Calculations on the (010) MoGeSi surface [P2$_1$/m] (3.4 Å thin film) with PBE yield a surface energy of 1.8 J/m2.